First-principles data

Formula & Symmetry & Case & Functional & Remark & Result \\
\hline
gallium aluminum telluride Ga2AlTe3 & C2/m & uniaxial strain ε = -2.4% along [010] & PET-OMat-S+D3(BJ) (machine-learned potential) & - & E_strain 3.608 meV atom⁻¹; σ (uniaxial, tension positive) -1.627 GPa \\
CuPt-ordered GaP0.5As0.5 & - & (0001) plane strained biaxially by +0.5% & MS0 & - & E_strain 0.637 meV atom⁻¹; average in-plane normal stress (+ tensile, − compressive) 0.933 GPa \\
Sn2Ge2SSe3 & R3m & uniaxial strain ε = +0.75% along [11-20] & PBEsol & doubtful: it relaxed to a cell whose proportions differ from the given one's by over 8% & E_strain 0.269 meV atom⁻¹; σ (uniaxial, tension positive) 0.496 GPa \\
rutile MoO2 & P42/mnm & +1.2% shear strain between [110] and [001] & SevenNet-l3i5 (machine-learned potential) & - & E_strain 0.078 meV atom⁻¹; shear stress τ 0.231 GPa \\